With PBEsol, we obtain for the band of the Si-O stretch of OH bonded to Hf and Si (mixed with the motion of the slab's own bonds; one mode per cell) at the reacting site after the step O-H* + Hf(OMe)4 → O-Hf(OMe)3* + MeOH on low-cristobalite SiO2(101) (single-silanol coverage: 4.9 nm⁻²) (slab model with a cell area of 1.6 nm²) (remark: such values missed their lab check in r2SCAN+rVV10; the product may have lower forms) a harmonic vibrational frequency of 837 cm-1. With scalar-relativistic LDA, we obtain for an isolated system of one neutral silicon atom and one neutral cadmium atom (lowest-energy state found, zero impact parameter, as a function of c.m. collision energy) (remark: not checked against measurements) a turning-point distance for a collision energy of 1 eV of 1.891 angstrom, a turning-point distance for a collision energy of 3 eV of 1.761 angstrom, a turning-point distance for a collision energy of 10 eV of 1.534 angstrom, a turning-point distance for a collision energy of 30 eV of 1.281 angstrom, a turning-point distance for a collision energy of 100 eV of 1.010 angstrom and a turning-point distance for a collision energy of 300 eV of 0.783 angstrom. With scalar-relativistic CCSD(T), we obtain for an isolated system of one neutral antimony atom and one neutral lanthanum atom (lowest-energy spin-unrestricted solution found) (remark: unlike r2SCAN's) a N↑ − N↓ at 0.6 Å separation of 4. With optB88-vdW//rev-vdW-DF2, we obtain for Co(CO)2(NO) on the Al/Co-terminated (110) surface of CoAl (remark: the same calculation in rev-vdW-DF2 missed its lab check) a formation energy E_f with respect to solid cobalt and gaseous CH4, H2O, NH3 and H2 of 3.68 eV.